Computed values

| Formula | Symmetry | Functional | Result |
|---|---|---|---|
| chalcopyrite AlCuSe2 | - | AMSET without the carriers' screening of phonons (r2SCAN's bands fitted to HSE06's, with spin-orbit coupling) | Seebeck coefficient with 10¹⁹ electrons per cm³ at 900 K by AMSET -220 μV/K; rate at which polar phonons scatter electrons in the pure crystal at 900 K 67.6 per ps |
| ClNSi | Pca2_1, no. 29 | HSE06+D3 | strongest Raman line above 50 cm⁻¹ in HSE06 272 cm⁻¹; scattering efficiency of the strongest Raman line above 50 cm⁻¹ in HSE06 142.7 10⁻⁹ per cm and steradian; scattering efficiency of all the Raman lines above 50 cm⁻¹, longitudinal ones aside, in HSE06 283.5 10⁻⁹ per cm and steradian; share of the strongest Raman line in the spectrum's area, in HSE06 50 %; highest vibration at Γ, without the longitudinal shift, in HSE06 1020 cm⁻¹ |